{"compound": "single Bi atom adsorbed on clean WC(0001) with W as the outermost layer", "method": "rev-vdW-DF2", "remark": "the same calculation in r2SCAN+rVV10 missed its lab check on barriers", "adatom migration barrier for hopping in the most favourable direction [eV]": 0.417}
{"compound": "TaB2", "space_group": "P6/mmm", "system": "Na migration by the vacancy mechanism, on Ta's site, paired with a vacancy of Ta", "method": "DFT (r2SCAN)", "remark": "a structure wasn't relaxed in its final electronic state", "net Bader charge of the Na atom in the transition state [e]": 0.79, "μ(Na) at the transition state [μB]": 0, "transition-state relaxation volume [Å³]": 4.9, "closest Na-B contact in the saddle-point configuration [angstrom]": 2.42, "closest Na-Ta contact in the saddle-point configuration [angstrom]": 3.05}
{"compound": "zinc and silicon co-doped Al₀.₆₇Sc₀.₃₃N, hexagonal BN-like polymorph with planarity enforced, 8.33% and 8.33% of cation sites respectively", "system": "zero stress, one Al₂₄Sc₁₆Si₄Zn₄N₄₈ special quasirandom structure (SQS)", "method": "r2SCAN+rVV10", "effective coordination number of Al": 4.4, "mean bond distance of Al to its bonded neighbours [angstrom]": 1.964, "effective coordination number of Sc": 4.8, "mean bond distance of Sc to its bonded neighbours [angstrom]": 2.110, "effective coordination number of Si": 4.3, "mean bond distance of Si to its bonded neighbours [angstrom]": 1.851}
{"compound": "fluorinated wurtzite ZnO(10-10) (F coverage 11.9 nm⁻²)", "system": "C atom (in C5HF6O2; bonded to H and 2 C) of reacted hexafluoroacetylacetone (enol) (split into C5HF6O2 (on Zn) and H (on O)), surface coverage 0.75 nm⁻²", "method": "PBEsol ΔSCF on r2SCAN+rVV10 geometries", "remark": "not checked against measurements; the surface is metastable, as it has a lower form; other products may be lower", "shift in carbon 1s binding energy from that of carbon bonded to hydrogen and 2 carbon atoms in hexafluoroacetylacetone vapour [eV]": -0.84}
{"compound": "SiFI3 adsorbed on Si-terminated ZrSi2(021) (axes c < a < b)", "method": "r2SCAN+rVV10//rev-vdW-DF2", "remark": "the same calculation in rev-vdW-DF2 missed its lab check on binding energies; some starts fell apart, so it may be short-lived", "harmonic Gibbs free energy of adsorption at 10 Pa and 200 °C [eV]": 0.61, "harmonic Gibbs free energy of adsorption at 10 Pa and 300 °C [eV]": 0.87, "harmonic Gibbs free energy of adsorption at 10 Pa and 400 °C [eV]": 1.13}
{"compound": "near-interface V_O–N complex for a-Al₂O₃ on SnO(001)", "system": "in the amorphous Al₂O₃, 1.1 Å away from interface 1", "method": "r2SCAN+rVV10", "remark": "one site in one model; not checked against measurements", "energy of reaction for passivation, with the atomic chemical potential fixed by N₂ molecules and EF at the centre of the SnO band gap (negative if energy is released) [eV]": -1.76, "energy of passivation by NH₃ with release of 3/2 H₂ (exothermic if negative), Fermi level at mid-gap of SnO [eV]": -0.77}
{"compound": "dissociation of adsorbed CH₃CH₂OH into adsorbed CH₂CH₂OH and H on (CH₃)₃CN-precovered Mo(110) (2.9 (CH₃)₃CN per nm²)", "system": "in-plane cell area 1.75 nm²", "method": "rev-vdW-DF2", "remark": "not checked against measurements", "ΔE of reaction with adsorbates at infinite separation [eV]": -0.32}
{"compound": "RuAl(110) slab with Al/Ru termination carrying adsorbed Al(N(CH₃)₂)3", "method": "detailed balance with unit sticking on r2SCAN+rVV10//rev-vdW-DF2", "remark": "the same calculation in rev-vdW-DF2 missed its lab check on binding energies; the slab's lower magnetic state isn't used", "common logarithm of the desorption rate coefficient k_des in s⁻¹ at 200 °C": -14.9, "common logarithm of the desorption rate coefficient k_des in s⁻¹ at 300 °C": -8.7, "common logarithm of the desorption rate coefficient k_des in s⁻¹ at 400 °C": -4.5}
{"compound": "GaN with Si₃N₄ films on its polar faces", "system": "N atom (bonded to 1 H at 1.01 Å and 3 Ga at 1.95 to 1.96 Å; bonded to the added H; 6.2 Å into the GaN from the interface at the N face (000-1) of GaN) at interstitial H (charge +1; 5.2 Å into the GaN from the interface at the N face (000-1) of GaN) in a stack", "method": "r2SCAN ΔSCF on HSE06 geometries", "remark": "atoms' shifts narrowly missed their lab check; one small model of the interface", "N 1s CLS vs. the mean BE in the defect-free GaN interior [eV]": 1.30}
{"compound": "SiH₃N(CH₃)₂* → SiH₂N(CH₃)₂* + H* over Si-terminated tetragonal MoSi₂(112) in the presence of 4.0 N(CH₃)₂ per nm²", "system": "in-plane cell area 1.24 nm²", "method": "rev-vdW-DF2", "remark": "the surface itself rearranges", "breaking Si-H bond distance at the TS [angstrom]": 1.82, "imaginary frequency of the transition state (magnitude, rigid slab) [1/cm]": 333, "Bader charge on the adsorbate in the transition state (net) [e]": -0.30, "zero-point vibrational energy correction to the forward reaction barrier [eV]": -0.04}
{"compound": "hydroxylated (-111) surface of monoclinic HfO₂ with 2.3 terminal and 2.3 bridging OH groups per nm²", "system": "O atom (bonded to C, and to Hf of the surface; accepting an H bond from O) of intact adsorbed 2,2,6,6-tetramethyl-3,5-heptanedione (enol), surface coverage 0.57 nm⁻²", "method": "r2SCAN ΔSCF on r2SCAN+rVV10 geometries", "remark": "its lab check passed, but had no case like this; at best metastable, as a reacted form is lower", "EB(O 1s) (adsorbate-free surface E_vac = 0, calibrated to one experimental line) [eV]": 537.35, "O 1s binding energy shift relative to the substrate peak [eV]": 2.14, "O 1s XPS shift due to initial-state effects, measured from the substrate's own peak [eV]": 1.50, "final-state term of ΔEB(O 1s) relative to the substrate peak [eV]": 0.64}
{"compound": "vapor-phase protolysis CuI + CH₃CH(CH₃)OH -> Cu(CH₃CH(CH₃)O) + HI", "method": "ωB97M-V//ωB97X-D3(BJ)", "remark": "this method missed its lab check on transition metals' reaction enthalpies", "ΔH_rxn at 298 K [kJ mol⁻¹]": 162.9, "reaction free energy ΔG at 100 °C and 1 bar [kJ mol⁻¹]": 168.3, "reaction free energy ΔG at 200 °C and 1 bar [kJ mol⁻¹]": 170.1, "reaction free energy ΔG at 300 °C and 1 bar [kJ mol⁻¹]": 171.9, "reaction free energy ΔG at 400 °C and 1 bar [kJ mol⁻¹]": 173.7}
{"compound": "wurtzite GaN", "space_group": "P63mc", "system": "interstitial Be, charge +2, atom: Be with 3 N at 1.68 Å and 6 Ga at 2.26 to 2.60 Å, part of the defect", "method": "r2SCAN ΔSCF", "remark": "such values missed their lab check, which had only other elements", "Be 1s core-level shift with respect to Be_Ga in the -1 charge state [eV]": 2.76}
{"compound": "hydroxylated α-Al₂O₃(0001) surface with 15.3 bridging OH groups per nm²", "system": "N atom (in a molecule with no bond to the surface; bonded to 2 C and Si; accepting an H bond from O; one of 2 alike) of intact adsorbed SiMe2(NMe2)2, surface coverage 0.73 nm⁻²", "method": "HSE06 ΔSCF on r2SCAN+rVV10 geometries", "remark": "its lab check passed, but had no case like this", "EB(N 1s) (adsorbate-free surface E_vac = 0, calibrated to one experimental line) [eV]": 403.24}
{"compound": "transition state of the gas-phase protolysis Rh(C2H4)2Cp + CH3C(O)OH → Rh(CH3C(O)O)(C2H4)2 + CpH", "system": "reaction path with 2S+1 = 1", "method": "ωB97X-D3(BJ)", "interatomic distance R(Rh-C) of the cleaving bond [angstrom]": 2.30, "Mayer bond index of the breaking Rh···C bond": 0.75, "interatomic distance R(H-O) of the cleaving bond [angstrom]": 1.26, "Mayer bond index of the breaking H···O bond": 0.42, "bond-forming Rh···O distance [angstrom]": 2.11, "BO_Mayer(Rh–O) of the forming bond": 0.36}
{"compound": "one nitrogen atom introduced into the amorphous Ta₄N structure", "system": "single periodic cell, energetically preferred site, surrounded by Ta at 2.08, 2.09, 2.11, 2.14, 2.15 Å", "method": "DFT (r2SCAN)", "remark": "a learned potential made the glass", "atoms-in-molecules (AIM) net charge on the N atom [e]": -1.69, "estimated partial volume per N atom [Å³]": 5.1, "max. displacement u_max of the host atoms (reached by Ta) [angstrom]": 0.13}